Computed values

compound & case & method & remark & result \\
\hline
amorphous SiO$_2$ with 4.1 OH/nm² & band of the rock of CH3 bonded to O (4 modes per cell) at the reacting site after the step O-H* + SiPh(OMe)3 → O-SiPh(OMe)2* + MeOH, A$_{cell}$ = 1.5 nm² & PBEsol & not checked against measurements; one small patch, and a learned potential made the glass; the product may have lower forms; rough, from few k-points & IR band intensity per simulation cell (sum over both field directions parallel to the surface) 96 km/mol \\
clean Si(111)-2×2 with adatoms & band of the antisymmetric deformation of BH3 bonded to Si (2 modes per cell) at the reacting site after the step B2H6(g) → BH3* + BH3(g) (at an adatom and the nearest rest atom (bare Si and bare Si)), A$_{cell}$ = 1.5 nm² & PBEsol & not checked against measurements; the product may have lower forms & I$_{IR}$ per cell (E ⊥ surface) 0.0 km/mol \\